Simulation summary

| Formula | Symmetry | Functional | Formation energy [eV/atom] |
|---|---|---|---|
| Au1 Co1 S2 | P2/c | r2SCAN | -0.40 |